Computed values

| compound | space group | functional | remark | mixing enthalpy with respect to Cmc21 SrCaMgPSb and Cmc21 SrCaMgPBi [meV/atom] |
|---|---|---|---|---|
| BiCa2Mg2P2SbSr2 | Cm, #8 | SCAN | doubtful: it includes the strain energy of another functional's geometry | 0.920 |